According to PBEsol, AlBAs$_{2}$ (space group No. 160) (+1% biaxial strain in the (0001) plane) has an out-of-plane strain ε$_{⊥}$ for the (0001) orientation of -0.388 %.
At the r2SCAN level, FrKF2 (space group R-3m) (-1.2% biaxial strain in the (0001) plane) shows an out-of-plane strain ε$_{⊥}$ for the (0001) orientation of 1.219 %.
According to r2SCAN+rVV10, Zr$_{2}$S$_{3}$Te (space group No. 156) (+0.5% biaxial strain in the (0001) plane) has an out-of-plane strain ε$_{⊥}$ for the (0001) orientation of -0.282 %.
According to HSE06, HgSnCs$_{2}$Br$_{6}$ (space group No. 148) (+3.6% biaxial strain in the (0001) plane) has an out-of-plane strain ε$_{⊥}$ for the (0001) orientation of -4.021 %.
At the r2SCAN+D3(BJ) level, SiP (space group P-3m1) (-2% biaxial strain in the (0001) plane) shows an out-of-plane strain ε$_{⊥}$ for the (0001) orientation of 1.602 %.
At the r2SCAN level, AlInPAs (space group No. 160) (+2% biaxial strain in the (0001) plane) shows an out-of-plane strain ε$_{⊥}$ for the (0001) orientation of -1.021 %.
At the r2SCAN level, ZnBeTe$_{2}$ (space group No. 156) (-2.25% biaxial strain in the (0001) plane) shows an out-of-plane strain ε$_{⊥}$ for the (0001) orientation of 0.926 %.
According to r2SCAN, Lu2AsBi (space group R-3m) (+1.2% biaxial strain in the (0001) plane) has an out-of-plane strain ε$_{⊥}$ for the (0001) orientation of -0.922 %.
According to r2SCAN, AuScO$_{2}$ (space group No. 166) (+2% biaxial strain in the (0001) plane) has an out-of-plane strain ε$_{⊥}$ for the (0001) orientation of -1.163 %.
At the r2SCAN+D3(BJ) level, Hf$_{5}$S$_{3}$Se$_{5}$Te$_{2}$ (space group No. 156) (+3% biaxial strain in the (0001) plane) shows an out-of-plane strain ε$_{⊥}$ for the (0001) orientation of -1.475 %.
At the HSE06 level, HfSeH$_{2}$ (space group No. 160) (-1.5% biaxial strain in the (0001) plane) shows an out-of-plane strain ε$_{⊥}$ for the (0001) orientation of 0.468 %.
At the r2SCAN level, NiAs-type PtSn (space group P63/mmc) (+0.75% biaxial strain in the (0001) plane) shows an out-of-plane strain ε$_{⊥}$ for the (0001) orientation of -0.408 %.
According to r2SCAN, FeV$_{3}$Nb$_{2}$ (space group No. 166) (-1.5% biaxial strain in the (0001) plane) has an out-of-plane strain ε$_{⊥}$ for the (0001) orientation of 1.630 %.
At the r2SCAN level, Bi$_{2}$HfBa (space group No. 166) (+1% biaxial strain in the (0001) plane) shows an out-of-plane strain ε$_{⊥}$ for the (0001) orientation of -0.911 %.
According to r2SCAN+D3(BJ), ZrS2 (space group R-3m) (-1% biaxial strain in the (0001) plane) has an out-of-plane strain ε$_{⊥}$ for the (0001) orientation of 0.482 %.
According to r2SCAN, PtSe (space group No. 160) (+1% biaxial strain in the (0001) plane) has an out-of-plane strain ε$_{⊥}$ for the (0001) orientation of -1.003 %.
At the rev-vdW-DF2 level, MoSeTe (space group No. 160) (-1.5% biaxial strain in the (0001) plane) shows an out-of-plane strain ε$_{⊥}$ for the (0001) orientation of 1.042 %.
At the r2SCAN level, Ba$_{4}$N$_{2}$HBr (space group No. 166) (+0.75% biaxial strain in the (0001) plane) shows an out-of-plane strain ε$_{⊥}$ for the (0001) orientation of -0.542 %.
At the r2SCAN+D3(BJ) level, SrCdAsI (space group R-3m) (-1% biaxial strain in the (0001) plane) shows an out-of-plane strain ε$_{⊥}$ for the (0001) orientation of 0.707 %.
At the r2SCAN level, Ti2Pd2GeSi (space group R3m) (+1.2% biaxial strain in the (0001) plane) shows an out-of-plane strain ε$_{⊥}$ for the (0001) orientation of -0.861 %.
According to r2SCAN, hafnium lead carbide (space group No. 194) (-1.5% biaxial strain in the (0001) plane) has an out-of-plane strain ε$_{⊥}$ for the (0001) orientation of 1.041 %.
At the r2SCAN+D3(BJ) level, ε-InSe (space group P-6m2) (+2.4% biaxial strain in the (0001) plane) shows an out-of-plane strain ε$_{⊥}$ for the (0001) orientation of -1.867 %.
According to r2SCAN, AlGaB$_{2}$N$_{4}$ (space group No. 160) (+0.5% biaxial strain in the (0001) plane) has an out-of-plane strain ε$_{⊥}$ for the (0001) orientation of -0.150 %.
According to r2SCAN+D3(BJ), HfZr3Se6Te2 (space group P3m1) (+1.5% biaxial strain in the (0001) plane) has an out-of-plane strain ε$_{⊥}$ for the (0001) orientation of -0.771 %.
According to r2SCAN, molybdenum dinitride (space group No. 187) (+2.25% biaxial strain in the (0001) plane) has an out-of-plane strain ε$_{⊥}$ for the (0001) orientation of -0.819 %.
At the r2SCAN level, SrHOI (space group P63mc) (-3% biaxial strain in the (0001) plane) shows an out-of-plane strain ε$_{⊥}$ for the (0001) orientation of 1.627 %.
At the HSE06 level, SiSn (space group No. 186) (-1% biaxial strain in the (0001) plane) shows an out-of-plane strain ε$_{⊥}$ for the (0001) orientation of 0.424 %.
At the r2SCAN level, AlGaSb$_{2}$ (space group No. 160) (+1.2% biaxial strain in the (0001) plane) shows an out-of-plane strain ε$_{⊥}$ for the (0001) orientation of -0.554 %.
According to r2SCAN+D3(BJ), ZrTaSeTe3 (space group P3m1) (+0.5% biaxial strain in the (0001) plane) has an out-of-plane strain ε$_{⊥}$ for the (0001) orientation of -0.290 %.
According to r2SCAN, GaInZn$_{4}$O$_{7}$ (space group No. 194) (+2.4% biaxial strain in the (0001) plane) has an out-of-plane strain ε$_{⊥}$ for the (0001) orientation of -2.090 %.
At the r2SCAN level, SiGe (space group No. 187) (+0.5% biaxial strain in the (0001) plane) shows an out-of-plane strain ε$_{⊥}$ for the (0001) orientation of -0.127 %.
At the r2SCAN+rVV10 level, GeSb$_{2}$S$_{4}$ (space group No. 166) (-2% biaxial strain in the (0001) plane) shows an out-of-plane strain ε$_{⊥}$ for the (0001) orientation of 1.783 %.